DFT results

According to PET-MAD-S 1.6 (machine-learned potential), TaW2Mo3 [I4/mmm] (remark: without LO-TO splitting) has an ω_max(Γ) of 229 1/cm.

According to MACE-MPA-0 (machine-learned potential), Rb4MoS4 [P-43m] (remark: without LO-TO splitting) has an ω_max(Γ) of 307 1/cm.

According to MACE-MPA-0 (machine-learned potential), Ru3Ni7 [C2/m] (remark: without LO-TO splitting) has an ω_max(Γ) of 220 1/cm.

At the PBEsol level, CrFe2Cu [I4/mmm] (remark: doubtful; without LO-TO splitting) shows an ω_max(Γ) of 295 1/cm.